Simulation summary

| Formula | Symmetry | System | Functional | Remark | Defect formation enthalpy ΔH_f [eV] |
|---|---|---|---|---|---|
| Ca2MnRh3 | R-3m | V(Mn)^×, 36-atom supercell, elemental reference states | MACE-MPA-0 (machine-learned potential) | - | 1.20 |
| Rh2CuSi | P4/mmm | Rh(Cu)^×, 32-atom supercell, elemental reference states | DFT-PBEsol | - | 1.22 |
| Ta2TiC3 | P-3m1 | V(C)^× (site 3 of 4), 48-atom supercell, elemental reference states | PET-OMAD-S (machine-learned potential) | - | 0.96 |
| ferroelectric α-dipotassium tetrabromozincate | P21 | V(K)^× (site 2 of 2), 28-atom supercell, elemental reference states | DFT-r2SCAN | - | 5.17 |
| Y5AgCu2 | I4/mcm | neutral C interstitial, 32-atom cell, from the pure elements | r²SCAN+D3(BJ) | - | -0.33 |
| RhHg2 | P4/mmm | V(Rh)^×, Rh-rich limit, 24-atom supercell | MS1 | doubtful: it includes the strain energy of another functional's geometry | 0.61 |
| In6AlAs2Sb5 | Cm | V(In)^× (site 4 of 6), 42-atom supercell, elemental reference states | vdW-DF2 | doubtful: it includes the strain energy of another functional's geometry | 0.61 |
| Sc6RuBi2 | P-62m | neutral Bi vacancy, 27-atom cell, from the pure elements | DFT-PBEsol | - | 3.31 |